First-principles data

| Formula | Case | Functional | Remark | TS energy vs. gas-phase reactant [eV] |
|---|---|---|---|---|
| dissociation of adsorbed (CH3)2NNH2 into adsorbed CH3N(CH2)NH2 and H on Mo(110) with 1.7 preadsorbed ethylbenzene molecules per nm² | 1.75 nm² cell, PhEt: ethylbenzene | rev-vdW-DF2 | this method missed its lab check on clean surfaces' barriers; the search may have missed a lower arrangement of the layer; any barrier to entering the layer is left out | -0.96 |
| reaction CO2* → CO* + O* on Ru(10-15) precovered with 8.9 CO per nm² | 1.35 nm² cell | optB88-vdW//rev-vdW-DF2 | the same calculation in rev-vdW-DF2 missed its lab check on clean surfaces' barriers; the layer rearranges into a higher form than its reference, and a lower one may exist; the search may have missed a lower arrangement of the layer; any barrier to entering the layer is left out | 0.35 |